| Compound | Symmetry | Method | N(E) within ~0.4 eV of EF [states/eV per atom] |
|---|---|---|---|
| Pt11In5 | P2/m | r2SCAN meta-GGA | 0.415 |